According to hybrid DFT (HSE06), Hf1 O8 Si2 Zr1 [I-4m2, No. 119] has a theoretical smallest valence-to-conduction band gap at the same k-point of 6.828 eV.